[HSE06 on r²SCAN geometries] low-density amorphous InGaZnO4 (5.53 g/cm³), O atom (bonded to 2 Ga and 1 Zn; 2.95 Å from the defect) at an O vacancy holding two H (charge 0; as two H on metals; the missing O was bonded to 1 In and 2 Ga; nearest metals Ga at 1.6 Å, In at 2.2 Å, Ga at 2.5 Å, Zn at 2.9 Å and Ga at 3.6 Å) (remark: such values missed their lab check; a learned potential made the glass): ¹⁷O QCC (C_Q) = 5.55 MHz